DFT results

Calculations on Co3 Ti4 (R-3) with r2SCAN, with independent particles yield an Im(ñ) of the film at 193 nm of 2.22, a film n at 193 nm of 0.96 and a thickness giving an optical density (OD) of 3 at a wavelength of 193 nm of 51 nm.

Calculations on Ni2AlO2(BO3) (Pbam) with r2SCAN+U with the gap of HSE06, with independent particles yield an Im(ñ) of the film at 193 nm of 0.40 and a film n at 193 nm of 2.10.

Calculations on La3BiO (Pm-3m) with r2SCAN+rVV10, with independent particles yield an Im(ñ) of the film at 193 nm of 1.87, a film n at 193 nm of 1.01 and a thickness giving an optical density (OD) of 3 at a wavelength of 193 nm of 61 nm.

Calculations on Ba1 La2 O4 (Cmce) with r2SCAN with the gap of HSE06, with independent particles yield an Im(ñ) of the film at 193 nm of 0.71 and a film n at 193 nm of 2.52.